Computed values

| compound | space group | method | formation energy [eV/atom] |
|---|---|---|---|
| Mn$_{2}$Pd$_{3}$Ag intermetallic | #123 | DFT-r2SCAN | -0.41 |
| Na4Au2SbAs | Amm2 | DFT-r2SCAN | -0.56 |